Calculated properties

formula; symmetry; theory; remark; E_form [eV per atom]
Ba2Sr4Te5S; P-1; DFT-PBEsol; -; -1.80
YLF (yttrium lithium fluoride); -; DFT-HSE06; -; -3.95
TaP (tantalum phosphide); I41md, No. 109; r²SCAN+SOC; doubtful: it includes the strain energy of another functional's geometry; -1.02
InMgSiN3; Cc, No. 9; DFT (LDA); -; -1.21
AuRuNb; Cmcm, No. 63; DFT-HSE06; doubtful: it includes the strain energy of another functional's geometry; -0.24
CuKH2; C2/m, No. 12; DFT-r2SCAN; -; -0.20
ScNaCs2H6; Fm-3m, No. 225; PET-MAD-S 1.6 (machine-learned potential); -; -0.37
NiCo3Mn4; I4/mmm, No. 139; DFT-r2SCAN; -; -0.20
NaZr3O6; Cm; GAM; doubtful: it includes the strain energy of another functional's geometry; -2.57
Pd2IrTe6; P-31m, No. 162; DFT-HSE06; doubtful: it includes the strain energy of another functional's geometry; -0.42
NiMn3Ba4As4N2; P1, No. 1; DFT-PBEsol; doubtful; -0.80
Zr3Ti3SiAs2; P-62m; DFT-HSE06; doubtful: it includes the strain energy of another functional's geometry; -1.10